## SrHfO3 (Pnma)
GGA-PBEsol results
relative energy vs. the P4/mbm polymorph: -13.76 meV atom⁻¹

## cubic strontium titanium oxide (Pm-3m, no. 221)
rSCAN results
relative energy vs. the P4/mbm polymorph: -0.050 meV atom⁻¹